Calculated properties

BEEF-vdW gives the (11-20) surface plane of CNNb2Ta2 (P3m1) (9.3 Å film) a density of states within about 0.2 eV of the Fermi energy of 0.685 states/eV per atom.